{"compound": "FeMnB3 (1 0 1)", "space_group": "Cmcm", "method": "r²SCAN", "surface energy σ [J/m²]": 2.0}
{"compound": "SnAu2Na3 (1 3 1)", "space_group": "Fmm2", "method": "r²SCAN", "surface energy σ [J/m²]": 0.4}
{"compound": "LaTi2Ir2", "space_group": "I4/mmm", "system": "(001) surface", "method": "r²SCAN", "surface energy σ [J/m²]": 1.5}
{"compound": "Rh4MnGe2 (01-18)", "space_group": "R-3m", "method": "r²SCAN", "surface energy σ [J/m²]": 1.7}
{"compound": "GaAg2BSe4 (1 0 1)", "space_group": "I-4", "method": "r²SCAN", "surface energy σ [J/m²]": 0.3}
{"compound": "HgIrGd2 (0 0 1)", "space_group": "P4/mmm", "method": "r2SCAN+rVV10", "surface energy σ [J/m²]": 1.2}
{"compound": "cubic BAs (2 1 1)", "space_group": "F-43m", "method": "PBEsol", "remark": "may be polar", "surface energy σ [J/m²]": 1.9}
{"compound": "CoFe8 (3 2 1)", "space_group": "I4/mmm", "method": "r²SCAN", "surface energy σ [J/m²]": 2.7}
{"compound": "TlNbTi2 (0 0 1)", "space_group": "Cmcm", "method": "r²SCAN", "surface energy σ [J/m²]": 1.8}
{"compound": "BaNi8As4", "space_group": "I4/m", "system": "(001) surface, no spin", "method": "r²SCAN", "surface energy σ [J/m²]": 1.2}
{"compound": "Ti5As3", "space_group": "P63/mcm", "system": "(10-12) surface", "method": "r²SCAN", "surface energy σ [J/m²]": 1.3}
{"compound": "InTlSe2 (10-11)", "space_group": "R-3m", "method": "r2SCAN+rVV10", "surface energy σ [J/m²]": 0.5}
{"compound": "Nb2C", "space_group": "Pnma", "system": "(102) surface", "method": "r²SCAN", "surface energy σ [J/m²]": 3.1}
{"compound": "HgCu2GeSeS3 (0 0 1)", "space_group": "Cm", "method": "r²SCAN", "remark": "may be polar", "surface energy σ [J/m²]": 0.8}
{"compound": "Sc5O7 (0 0 1)", "space_group": "C2/m", "method": "r²SCAN", "surface energy σ [J/m²]": 1.3}
{"compound": "ScTl2KF6 (2 1 0)", "space_group": "Fm-3m", "method": "r²SCAN", "remark": "perhaps lowered by a distortion", "surface energy σ [J/m²]": 0.2}
{"compound": "SiSe (3 1 1)", "space_group": "Fm-3m", "method": "r2SCAN+rVV10", "remark": "perhaps lowered by a distortion", "surface energy σ [J/m²]": 0.3}
{"compound": "AlY3O6 (2 2 1)", "space_group": "Cmc2_1", "method": "r²SCAN", "remark": "may be polar", "surface energy σ [J/m²]": 1.3}
{"compound": "AlMo3V4 (1 1 2)", "space_group": "P4/mmm", "method": "r²SCAN", "surface energy σ [J/m²]": 2.6}
{"compound": "nickelskutterudite (NiAs3)", "space_group": "Im-3", "system": "(3 0 1) surface plane, no spin", "method": "r²SCAN", "surface energy σ [J/m²]": 0.8}
{"compound": "Nb5Ba2O9 (2 0 1)", "space_group": "P4/mmm", "method": "r²SCAN", "surface energy σ [J/m²]": 1.5}
{"compound": "Ru4Ta3Mg (1 1 2)", "space_group": "Pmmm", "method": "r²SCAN", "surface energy σ [J/m²]": 2.4}
{"compound": "CoMn3Si4 (01-12)", "space_group": "R3", "method": "r²SCAN", "surface energy σ [J/m²]": 1.8}
{"compound": "Ga2Ni6Gd3 (1 1 0)", "space_group": "Im-3m", "method": "r²SCAN", "surface energy σ [J/m²]": 1.4}